Simulation summary

Compound  Space group  System  Functional  Remark  Result
Cs₂Cd₂BrCl₅  Cm, No. 8  -  PBEsol  -  average electron effective mass 0.39 m_0
AuAlSe₂  R3̄m, No. 166  -  PET-OMat-S+D3(BJ) (machine-learned potential)  -  softest optical mode frequency at q = 0 (negative if unstable) 44.33 1/cm
Cs₂NaRhF₆  Fm3̄m, No. 225  -  PBE0  -  calculated smallest direct gap 5.003 eV
InZr₂Ti  P4/mmm, No. 123  -  PBEsol  without LO-TO splitting  highest-frequency Γ mode without LO–TO splitting 253 1/cm
SrCaPt3Zn  R3m  +1.5% uniaxial strain along [1-100]  r2SCAN  -  near-Fermi-level density of states (DOS, window half-width ≈ 0.2 eV) 0.279 states/eV per atom; energy relative to the unstrained structure 2.065 meV/atom; σ_uniaxial (tensile > 0) 2.280 GPa
Ta2CrIr  P4/mmm  at 8 GPa  TPSS  -  near-Fermi-level density of states (DOS, window half-width ≈ 0.2 eV) 0.653 states/eV per atom; mean carrier speed at the Fermi energy 3.947 10⁵ m/s
SrCaZr₂O₆  Imm2, No. 44  -  r2SCAN  -  volume 14 Å³ per atom
Ni2AuIn  P4/mmm  -  HSE06  -  volume 14 Å³ per atom